Q: What does LDA give for L21 ZnCo2Ge?
A: The lowest optical phonon at the zone centre (negative if imaginary) is 199.4 cm⁻¹.

Q: What does PBE give for TiSiC2 in P63mc (uniaxial strain ε = -4.5% along [1-100])?
A: The lowest optical phonon at the zone centre (negative if imaginary) is 81.86 cm⁻¹.

Task: estimate the SevenNet-0 (machine-learned potential) result for YCoO3 (yttrium orthocobaltite) in R3c.
Answer: lowest optical phonon at the zone centre (negative if imaginary) -31.17 cm⁻¹

Task: estimate the PET-OMat-S (machine-learned potential) result for W4Mo3 in C2/m.
Answer: lowest optical phonon at the zone centre (negative if imaginary) 143.3 cm⁻¹

Task: estimate the PBE result for BaCd2P2 in P-3m1 (biaxially strained by +1% in the (11-20) plane).
Answer: lowest optical phonon at the zone centre (negative if imaginary) 65.43 cm⁻¹

Q: What does MACE-MPA-0+D3(BJ) (machine-learned potential) give for YScAlN3 in Imm2?
A: The lowest optical phonon at the zone centre (negative if imaginary) is -232.8 cm⁻¹.

Task: estimate the PBE result for orthorhombic potassium metaniobate (remark: doubtful).
Answer: lowest optical phonon at the zone centre (negative if imaginary) 31.15 cm⁻¹

Task: estimate the MACE-MPA-0 (machine-learned potential) result for SrCaHf2O6 in P4/mmm.
Answer: lowest optical phonon at the zone centre (negative if imaginary) -185.4 cm⁻¹